Simulation summary

A neutral Sc_i center in Sc3SnC (scandium tin carbide) (space group Pm-3m) (simulation box of 35 atoms) was studied in DFT-PBEsol, where its maximum host-atom displacement Δr_max equals 1.063 Å.

Within DFT-PBEsol, a neutral As_Al center (next to 1 N) in InAl3N3As (space group P3m1) (32-atom supercell, +3% in-plane biaxial strain, (0001)-oriented in the ordered crystal's frame) is found to have a maximum host-atom displacement Δr_max of 1.235 Å.

Within DFT-PBE, a neutral H_i center in AgInCr2O8 (silver indium chromium oxide) (space group I-4) (simulation box of 24 atoms) (remark: doubtful) is found to have a maximum host-atom displacement Δr_max of 0.211 Å.

Within DFT-PBEsol, a neutral Li_i center in Ge9Si (space group Cm) (simulation box of 30 atoms) is found to have a maximum host-atom displacement Δr_max of 0.099 Å.

A neutral H_i center in β-trisilicon tetranitride (space group P63/m) (simulation box of 42 atoms) was studied in DFT-PBE, where its maximum host-atom displacement Δr_max equals 0.217 Å.

A neutral Li_i center in MgSnN2 (magnesium tin nitride) (space group P-6m2) (simulation box of 32 atoms) was studied in DFT-PBEsol, where its maximum host-atom displacement Δr_max equals 0.145 Å.

Within DFT-PBEsol, a neutral Li_i center in Al2Ga2PSb3 (space group Amm2) (simulation box of 32 atoms) is found to have a maximum host-atom displacement Δr_max of 0.125 Å.

A neutral C_i center in TaSiC2 (space group P63mc) (simulation box of 32 atoms) was studied in DFT-PBE, where its maximum host-atom displacement Δr_max equals 0.410 Å.

A neutral S interstitial in CdHg2S3 (space group P3m1) (24-atom cell) was studied in DFT-PBEsol, where its maximum host-atom displacement Δr_max equals 0.842 Å.

A neutral Va_O center (site 1 of 3) in ScInAl2O6 (scandium indium aluminum oxide) (space group P-3m1) (simulation box of 30 atoms) was studied in DFT-PBEsol, where its maximum host-atom displacement Δr_max equals 0.086 Å.

A neutral F interstitial in WTiSe2Te2 (space group P-6m2) (24-atom cell) was studied in rev-vdW-DF2, where its maximum host-atom displacement Δr_max equals 0.259 Å.

A neutral Va_S center (next to 3 Ti) in NbTiS4 (niobium titanium sulfide) (space group P-6m2) (simulation box of 24 atoms) was studied in r2SCAN+D3(BJ) (remark: doubtful: the cells may differ in a second way, such as a distortion that only some of them made, so their differences needn't come from the stated change), where its maximum host-atom displacement Δr_max equals 0.962 Å.

A neutral N_i center in TaNbN2 (tantalum niobium nitride) (space group Imm2) (simulation box of 32 atoms) was studied in DFT-PBE, where its maximum host-atom displacement Δr_max equals 0.635 Å.

Within rev-vdW-DF2, a neutral S_i center in MoSSe (space group P-6m2) (simulation box of 24 atoms) is found to have a maximum host-atom displacement Δr_max of 1.534 Å.

Within DFT-PBEsol, a neutral O_i center in GeSi4 (space group C2) (simulation box of 30 atoms) is found to have a maximum host-atom displacement Δr_max of 0.421 Å.

A neutral Al_i center in layered hexagonal aluminium nitride (simulation box of 48 atoms) was studied in DFT-PBEsol (remark: doubtful: the result may have an error that comes from the set-up or the analysis), where its maximum host-atom displacement Δr_max equals 2.050 Å.